First-principles data

crystal & case & functional & remark & result \\
\hline
Si(100)-(2×1):H with one H on each dimer atom & etch step (*Si)Si(OH)3 + HF(g) → *SiH + SiF(OH)3(g) (HF breaking the last Si-Si back bond; once the site has reacted with 2 H2O), 1.18 nm² slab cell & RPBE//r²SCAN+rVV10 & not checked against measurements & energy of adsorption before the reaction step (negative if bound) -0.23 eV; reaction energy from the separated reactants to the separated products -2.07 eV; ΔE from separated reactants to adsorbed products, prior to desorption -1.78 eV; product desorption energy -0.29 eV \\
amorphous SiO₂ surface bearing 4.1 OH per square nanometre & etch step (*O)2Si(OH)2 + HCl(g) → (*O)SiCl(OH)2 + *OH (HCl breaking the Si-O back bond), reactant-state bonds at one Si centre: r(Si–O) = 1.60/1.63/1.64/1.64 Å, cell area = 1.45 nm² & ωB97M-V//r²SCAN+rVV10 with a CCSD(T) cluster correction & not checked against measurements; one patch of a glass that a learned potential made; one site of one small amorphous model; the surface is metastable, as it has a lower form & energy of adsorption before the reaction step (negative if bound) -0.31 eV; ΔE_rxn (separated reactants → product) 0.12 eV \\